* methylated a-SiO₂ slab modeling SiOCH, bearing 2.8 Si-CH₃ groups and 1.4 OH groups per nm², reaction Co(CO)3(NO) → Co(CO)2(NO)* + CO, 1.45 nm² cell: ωB97M-V//r2SCAN+rVV10 (remark: r2SCAN+rVV10 missed its lab check on barriers; its electronic state is in doubt; one patch of a glass that a learned potential made; the slab may have a lower form) activation barrier (from the adsorbed state) 1.31 eV, transition-state energy (relative to the separated reactants) 0.76 eV
* otherwise hydrogen-terminated Si(001) 2x1 surface, reaction SnH3* → SnH* + H2(g) (elimination from an adsorbed fragment; the group's H leaves with one of its own H atoms) at the two atoms of one dimer (Ge-SnH3 and Ge-H), 2.36 nm² cell: ωB97M-V//r2SCAN+rVV10 (remark: not checked against measurements; a higher saddle may lie on the way; the surface rearranged as it relaxed) activation barrier 1.54 eV, reverse barrier (from the adsorbed products) 0.93 eV
* otherwise H-saturated Si(111), reaction B2H6(g) → BH3* + BH3(g) (dissociative adsorption) at two neighbouring top atoms (bare Si and bare Si), 1.15 nm² cell: r2SCAN+rVV10 (remark: this method missed its lab check on barriers; a lower path may exist; the products lie above the transition state; the saddle covers only part of the step) activation barrier (from the adsorbed state) 0.36 eV, transition-state energy (relative to the separated reactants) 0.09 eV, overall barrier (largest rise from any state to a later one, desorption included) 1.15 eV
* bare β-Si3N4(0001), reaction Hf(NEtMe)4 → Hf(NEtMe)3* + NEtMe* (dissociative adsorption), 1.50 nm² cell: rev-vdW-DF2//r2SCAN+rVV10 (remark: r2SCAN+rVV10 missed its lab check on barriers) activation barrier (from the adsorbed state) 1.07 eV, transition-state energy (relative to the separated reactants) -4.40 eV
* bare ruthenium(0001), reaction IiPr → C9H15N2* + H* (by C-H scission; IiPr = 1,3-diisopropylimidazol-2-ylidene), 1.01 nm² cell: optB88-vdW//r2SCAN+rVV10 (remark: r2SCAN+rVV10 missed its lab check on barriers; crowded by its periodic images) activation barrier (from the adsorbed state) 0.74 eV, transition-state energy (relative to the separated reactants) -1.94 eV